crystal  case  functional  remark  result
(0001) face of alpha-phase Al2O3, hydroxylated to 5.1 terminally bound and 5.1 bridge-bonded OH per nm²  reacted SiH2Cl2 (split into ClH3OSi (with OH from the slab, with no bond to the surface) and Cl (on Al)), adsorbed at an areal density of 0.73/nm²  r²SCAN on r²SCAN+rVV10 geometries  other products may be lower  shift of the vacuum level by the adsorbate (relative to the adsorbate-free surface) 0.18 eV
fluorinated ZnO(10-10) surface of wurtzite, 11.9 F per nm²  surface O atom (bonded to 3 Zn; 2.7 Å below the adsorbate-free surface's top heavy atom) beside intact adsorbed acetylacetone (enol), adsorbed at an areal density of 0.75/nm²  r²SCAN+rVV10  the surface is metastable, as it has a lower form; at best metastable, as a reacted form is lower; a bond of the surface opens  shortest bond length O-Zn 1.87 Å; longest bond length O-Zn 1.91 Å